Simulation summary

compound & space group & system & functional & result \\
\hline
PbGa2S4 & Cccm & temperature: 300 & r²SCAN & four-phonon contribution to the total scattering rate of heat-carrying phonons at 300 K (BTE, r2SCAN) 24 %; phonon MFP at 50% of cumulative κL at 300 K from the Boltzmann transport equation with r2SCAN 4.7 nm \\
Sc₂GaO₃(BO₃) & P2₁/m & temperature: 300 & r²SCAN & four-phonon contribution to the total scattering rate of heat-carrying phonons at 300 K (BTE, r2SCAN) 5 %; phonon MFP at 50% of cumulative κL at 300 K from the Boltzmann transport equation with r2SCAN 41.5 nm \\
Ce₂SbON & P4₂/mmc & temperature: 300 & r²SCAN & four-phonon contribution to the total scattering rate of heat-carrying phonons at 300 K (BTE, r2SCAN) 12 %; phonon MFP at 50% of cumulative κL at 300 K from the Boltzmann transport equation with r2SCAN 24.1 nm \\
Ba₂InGaO₅ & Imma & - & r²SCAN & four-phonon contribution to the total scattering rate of heat-carrying phonons at 300 K (BTE, r2SCAN) 22 % \\
NaTa(BO3)2 & R-3 & temperature: 300 & r²SCAN & four-phonon contribution to the total scattering rate of heat-carrying phonons at 300 K (BTE, r2SCAN) 10 %; phonon MFP at 50% of cumulative κL at 300 K from the Boltzmann transport equation with r2SCAN 26.5 nm \\
ZrIBr & P-3m1 & temperature: 300 & r2SCAN+rVV10 & four-phonon contribution to the total scattering rate of heat-carrying phonons at 300 K (BTE, r2SCAN) 4 %; phonon MFP at 50% of cumulative κL at 300 K from the Boltzmann transport equation with r2SCAN 57.9 nm \\
AuBiAs6P8 & Pnma & temperature: 300 & r²SCAN & four-phonon contribution to the total scattering rate of heat-carrying phonons at 300 K (BTE, r2SCAN) 18 %; phonon MFP at 50% of cumulative κL at 300 K from the Boltzmann transport equation with r2SCAN 5.0 nm \\
ferroelectric LiNbO₃ & - & temperature: 300, grain: 20 & r²SCAN & four-phonon contribution to the total scattering rate of heat-carrying phonons at 300 K (BTE, r2SCAN) 7 %; phonon MFP at 50% of cumulative κL at 300 K from the Boltzmann transport equation with r2SCAN 13.3 nm \\
CuAl₃P₂S₂ & Pmn2₁ & temperature: 300 & r²SCAN & four-phonon contribution to the total scattering rate of heat-carrying phonons at 300 K (BTE, r2SCAN) 11 %; phonon MFP at 50% of cumulative κL at 300 K from the Boltzmann transport equation with r2SCAN 211.9 nm \\
LiNbO3-type MgTiO₃ & R3c & temperature: 300 & r²SCAN & four-phonon contribution to the total scattering rate of heat-carrying phonons at 300 K (BTE, r2SCAN) 4 %; phonon MFP at 50% of cumulative κL at 300 K from the Boltzmann transport equation with r2SCAN 31.1 nm \\
RbYTe₂ & P6₃/mmc & - & r2SCAN+rVV10 & four-phonon contribution to the total scattering rate of heat-carrying phonons at 300 K (BTE, r2SCAN) 10 %; largest principal value of the r2SCAN BTE lattice thermal conductivity tensor at 300 K 3.09 W/mK \\
Ga₂GeS₅ & Imm2 & temperature: 300 & r²SCAN & four-phonon contribution to the total scattering rate of heat-carrying phonons at 300 K (BTE, r2SCAN) 12 %; phonon MFP at 50% of cumulative κL at 300 K from the Boltzmann transport equation with r2SCAN 53.7 nm \\
La₂O₂Te & I4/mmm & temperature: 300 & r²SCAN & four-phonon contribution to the total scattering rate of heat-carrying phonons at 300 K (BTE, r2SCAN) 13 %; phonon MFP at 50% of cumulative κL at 300 K from the Boltzmann transport equation with r2SCAN 25.8 nm \\
K₃TlO₂ & Imm2 & temperature: 300 & r²SCAN & four-phonon contribution to the total scattering rate of heat-carrying phonons at 300 K (BTE, r2SCAN) 20 %; phonon MFP at 50% of cumulative κL at 300 K from the Boltzmann transport equation with r2SCAN 5.5 nm \\
α-AlF₃ & - & temperature: 300 & r²SCAN & four-phonon contribution to the total scattering rate of heat-carrying phonons at 300 K (BTE, r2SCAN) 7 %; phonon MFP at 50% of cumulative κL at 300 K from the Boltzmann transport equation with r2SCAN 12.8 nm \\
KSrBiO₃ & P-3 & temperature: 300 & r²SCAN & four-phonon contribution to the total scattering rate of heat-carrying phonons at 300 K (BTE, r2SCAN) 14 %; phonon MFP at 50% of cumulative κL at 300 K from the Boltzmann transport equation with r2SCAN 10.1 nm \\
ZnAu₂O₄ & P2₁/c & temperature: 300 & r²SCAN & four-phonon contribution to the total scattering rate of heat-carrying phonons at 300 K (BTE, r2SCAN) 12 %; phonon MFP at 50% of cumulative κL at 300 K from the Boltzmann transport equation with r2SCAN 47.1 nm \\
BaPt₃Se₄ & P4/m & temperature: 300 & r²SCAN & four-phonon contribution to the total scattering rate of heat-carrying phonons at 300 K (BTE, r2SCAN) 9 %; phonon MFP at 50% of cumulative κL at 300 K from the Boltzmann transport equation with r2SCAN 47.1 nm \\
NaSb(BO₃)₂ & R-3 & temperature: 300 & r²SCAN & four-phonon contribution to the total scattering rate of heat-carrying phonons at 300 K (BTE, r2SCAN) 9 %; phonon MFP at 50% of cumulative κL at 300 K from the Boltzmann transport equation with r2SCAN 54.3 nm \\
LaPaN₂Se & Amm2 & temperature: 300 & r2SCAN+rVV10 & four-phonon contribution to the total scattering rate of heat-carrying phonons at 300 K (BTE, r2SCAN) 5 %; phonon MFP at 50% of cumulative κL at 300 K from the Boltzmann transport equation with r2SCAN 37.0 nm \\
Tl₂Cu₂HfSe₄ & C2/m & temperature: 300 & r2SCAN+rVV10 & four-phonon contribution to the total scattering rate of heat-carrying phonons at 300 K (BTE, r2SCAN) 17 %; phonon MFP at 50% of cumulative κL at 300 K from the Boltzmann transport equation with r2SCAN 14.4 nm \\
LuAlCO & P6₃mc & temperature: 300 & r²SCAN & four-phonon contribution to the total scattering rate of heat-carrying phonons at 300 K (BTE, r2SCAN) 4 %; phonon MFP at 50% of cumulative κL at 300 K from the Boltzmann transport equation with r2SCAN 106.4 nm \\
Cs₃GaS₃ & C2/m & temperature: 300 & r²SCAN & four-phonon contribution to the total scattering rate of heat-carrying phonons at 300 K (BTE, r2SCAN) 12 %; phonon MFP at 50% of cumulative κL at 300 K from the Boltzmann transport equation with r2SCAN 15.8 nm \\
Y₂ZnN₂S & R-3m & temperature: 300 & r²SCAN & four-phonon contribution to the total scattering rate of heat-carrying phonons at 300 K (BTE, r2SCAN) 5 %; phonon MFP at 50% of cumulative κL at 300 K from the Boltzmann transport equation with r2SCAN 74.2 nm \\
rhombohedral LaGaO₃ & - & temperature: 300 & r²SCAN & four-phonon contribution to the total scattering rate of heat-carrying phonons at 300 K (BTE, r2SCAN) 17 %; phonon MFP at 50% of cumulative κL at 300 K from the Boltzmann transport equation with r2SCAN 2.7 nm \\
Th2(CN2)N2 & P-3m1 & temperature: 300 & r²SCAN & four-phonon contribution to the total scattering rate of heat-carrying phonons at 300 K (BTE, r2SCAN) 15 %; phonon MFP at 50% of cumulative κL at 300 K from the Boltzmann transport equation with r2SCAN 34.7 nm \\
delafossite CuCoO2 & R-3m & temperature: 300 & r²SCAN & four-phonon contribution to the total scattering rate of heat-carrying phonons at 300 K (BTE, r2SCAN) 12 %; phonon MFP at 50% of cumulative κL at 300 K from the Boltzmann transport equation with r2SCAN 126.4 nm \\
rock-salt NaBr & Fm-3m & - & r2SCAN+rVV10 & four-phonon contribution to the total scattering rate of heat-carrying phonons at 300 K (BTE, r2SCAN) 25 %; largest principal value of the r2SCAN BTE lattice thermal conductivity tensor at 300 K 3.72 W/mK \\
Th₂N₂S & P-3m1 & temperature: 300 & r²SCAN & four-phonon contribution to the total scattering rate of heat-carrying phonons at 300 K (BTE, r2SCAN) 4 %; phonon MFP at 50% of cumulative κL at 300 K from the Boltzmann transport equation with r2SCAN 74.7 nm \\
Rb₂GeS₃ & C2/m & temperature: 300 & r²SCAN & four-phonon contribution to the total scattering rate of heat-carrying phonons at 300 K (BTE, r2SCAN) 27 %; phonon MFP at 50% of cumulative κL at 300 K from the Boltzmann transport equation with r2SCAN 5.9 nm \\
NaLuO₂ & R-3m & temperature: 300 & r²SCAN & four-phonon contribution to the total scattering rate of heat-carrying phonons at 300 K (BTE, r2SCAN) 9 %; phonon MFP at 50% of cumulative κL at 300 K from the Boltzmann transport equation with r2SCAN 37.2 nm \\
Ca₆PbSBr₆Cl₆ & R-3 & temperature: 300 & r²SCAN & four-phonon contribution to the total scattering rate of heat-carrying phonons at 300 K (BTE, r2SCAN) 12 %; phonon MFP at 50% of cumulative κL at 300 K from the Boltzmann transport equation with r2SCAN 14.7 nm \\